Calculated properties

V5WMo4 (P4/mmm); r²SCAN; bulk modulus 242 GPa